LaMgPt2Zn2 [P-3m1] by r²SCAN -> G-modulus 35.4 GPa, Young's modulus 95.2 GPa, Poisson ratio 0.35, mass per unit volume 9.84 g/cm^3, bulk modulus (K) 100 GPa, universal anisotropic index 0.28
Mg2TeS4 [Fdd2, No. 43] by r²SCAN -> G-modulus 20.1 GPa, Young's modulus 52.7 GPa, Poisson ratio 0.31, mass per unit volume 3.35 g/cm^3, bulk modulus (K) 43.4 GPa, universal anisotropic index 0.77
zinc-blende CdS [F-43m, No. 216] by r²SCAN -> G-modulus 17.1 GPa, Young's modulus 46.8 GPa, Poisson ratio 0.37, mass per unit volume 4.72 g/cm^3, bulk modulus (K) 60.5 GPa, universal anisotropic index 1.4; vs observed: density 4.82 g/cm³ (cubic); CdS (P63mc): Young's modulus 41 GPa (polycrystal, 298 K); CdS (hexagonal, P63mc): shear modulus 15 GPa (293 K, polycrystal average from single-crystal data), Poisson's ratio 0.38 (polycrystal, 293 K); CdS (wurtzite, P63mc): bulk modulus 62 GPa (298 K)
β-TiLi2O3 by r²SCAN -> G-modulus 79.8 GPa, Young's modulus 196 GPa, Poisson ratio 0.23, mass per unit volume 3.46 g/cm^3, bulk modulus (K) 117 GPa, universal anisotropic index 1.3; vs observed: density 3.43 g/cm³
Lu5Ge3 [P63/mcm, No. 193] by r²SCAN -> G-modulus 65.0 GPa, Young's modulus 155 GPa, Poisson ratio 0.19, mass per unit volume 9.97 g/cm^3, bulk modulus (K) 82.2 GPa, universal anisotropic index 0.10
Sn2Nb3Ti3 [R32, No. 155] by r²SCAN -> G-modulus 37.7 GPa, Young's modulus 104 GPa, Poisson ratio 0.38, mass per unit volume 7.49 g/cm^3, bulk modulus (K) 143 GPa, universal anisotropic index 0.63
Al4BaAs2O12 [I4/m, No. 87] by r²SCAN -> G-modulus 81.8 GPa, Young's modulus 213 GPa, Poisson ratio 0.30, mass per unit volume 4.95 g/cm^3, bulk modulus (K) 177 GPa, universal anisotropic index 3.6
SrZnSnP2O8 [P-1, No. 2] by r²SCAN -> G-modulus 25.5 GPa, Young's modulus 63.9 GPa, Poisson ratio 0.25, mass per unit volume 4.11 g/cm^3, bulk modulus (K) 38.1 GPa, universal anisotropic index 1.2
Nb4InB2As [P-6m2] by r²SCAN -> G-modulus 105 GPa, Young's modulus 260 GPa, Poisson ratio 0.24, mass per unit volume 7.68 g/cm^3, bulk modulus (K) 167 GPa, universal anisotropic index 0.22
Cr4MnAl [P4/mmm] by r²SCAN -> G-modulus 92.0 GPa, Young's modulus 201 GPa, Poisson ratio 0.09, mass per unit volume 5.91 g/cm^3, bulk modulus (K) 78.2 GPa, universal anisotropic index 0.97
Ga2TeSe2 [Cc, No. 9] by r2SCAN+rVV10 -> G-modulus 20.2 GPa, Young's modulus 50.1 GPa, Poisson ratio 0.24, mass per unit volume 5.16 g/cm^3, bulk modulus (K) 31.1 GPa, universal anisotropic index 0.37
ThCr2Si2-type Co2LaSi2 by r²SCAN -> G-modulus 74.9 GPa, Young's modulus 183 GPa, Poisson ratio 0.22, mass per unit volume 6.41 g/cm^3, bulk modulus (K) 107 GPa, universal anisotropic index 0.86
PbZnCa [P63mc, No. 186] by r²SCAN -> G-modulus 34.9 GPa, Young's modulus 83.7 GPa, Poisson ratio 0.20, mass per unit volume 6.98 g/cm^3, bulk modulus (K) 45.5 GPa, universal anisotropic index 0.21
GaMn5V4 [P4/mmm, No. 123] by r²SCAN -> G-modulus 81.6 GPa, Young's modulus 190 GPa, Poisson ratio 0.17, mass per unit volume 6.65 g/cm^3, bulk modulus (K) 93.4 GPa, universal anisotropic index 0.18
Nb4CrRu3 [P4/mmm] by r²SCAN -> G-modulus 61.3 GPa, Young's modulus 169 GPa, Poisson ratio 0.38, mass per unit volume 9.74 g/cm^3, bulk modulus (K) 240 GPa, universal anisotropic index 0.33
C13H13F3O2 [P-1, No. 2] by r2SCAN+rVV10 -> G-modulus 6.4 GPa, Young's modulus 16.4 GPa, Poisson ratio 0.28, mass per unit volume 1.56 g/cm^3, bulk modulus (K) 12.0 GPa, universal anisotropic index 1.7